Simulation summary

With r2SCAN+rVV10, we obtain for Pt on Al's site in Al4Sb3As in P-43m (an ordered alloy) (remark: this charge state isn't settled) a platinum Bader net charge at a total defect charge of +1 of -0.61 e and a platinum Bader net charge at a total defect charge of -1 of -0.63 e.
With RPBE ΔSCF on r2SCAN+rVV10 geometries, we obtain for a surface Al atom (bonded to 9 Al, and to Cl of the adsorbate; 0.2 Å above the adsorbate-free surface's top heavy atom) beside reacted SiHCl3 (split into Cl2HSi (on Al) and Cl (on Al)) on clean Al(111) (at a coverage of 0.91/nm²) (remark: its lab check passed, but had no case like this; other products may be lower) an E_B(Al 2p3/2) (E_F = 0, calibrated to one experimental line) of 73.00 eV and a XPS chemical shift of Al 2p3/2 from the substrate component of 0.36 eV.
With r2SCAN, we obtain for C_O close to the interface of the a-SiO2/a-InGaZnO4 heterostructure, model no. 2 (at a depth of 3.7 Å in amorphous InGaZnO4 from interface 1) (remark: one site in one model; shallow levels aren't counted; includes a wider rearrangement of the stack) a Fermi-level-independent charge state in the band gap of amorphous InGaZnO4 of 6 e.
With r2SCAN with semicore states, we obtain for an O atom (bonded to 1 In and 3 Zn at 1.92 to 2.11 Å) in amorphous In-Ga-Zn-O (In:Ga:Zn = 1:3:6) (quenched sample no. 5, free of defects) (remark: such values missed their lab check; a learned potential made the glass) a ¹⁷O C_Q of -2.87 MHz.